We ran LAK on r2SCAN geometries on an O atom (bonded to 1 Ga and 3 Zn; 3.80 Å from the defect) at interstitial H (charge +1; as a hydroxyl; nearest metals Zn at 2.5 Å, Ga at 2.5 Å, Zn at 2.5 Å, Ga at 2.7 Å and Zn at 3.0 Å) in low-density non-crystalline InGaZnO4 (mass density 5.53 g/cm³) (remark: such values missed their lab check; a learned potential made the glass) and found that its ¹⁷O C_Q is -3.32 MHz.